Task: estimate the DFT (PBEsol) result for the band of the Hf-O stretch of OH bonded to two Hf (the lower in wavenumber of 2 such; one mode per cell) at the reacting site before the step O-H* + O-HfCl3* → (O)2HfCl2* + HCl (earlier: HfCl4 binds at O-H and loses Cl as HCl) on hydroxylated m-HfO2(-111) (2.3 terminal OH and 2.3 μ-OH per nm²) (supercell cross-section 1.3 nm²) (remark: such values missed their lab check in r2SCAN+rVV10; less sure, as it couples to atoms that were held).
Answer: harmonic wavenumber 425 cm⁻¹